Simulation summary

Co2SbAsSe2 (P21) | PBEsol | formation energy from the elements -0.4 eV per atom
Ca₂AuCu (P4/mmm, tetragonal) | optPBE-vdW | formation energy from the elements -0.5 eV per atom